trigonal C2Ti3Zr (P-3m1, no. 164)
functional: r2SCAN
surface energy of the lowest termination of the easiest face: 1.47 J/m²
work function of the lowest termination of the easiest face: 3.73 eV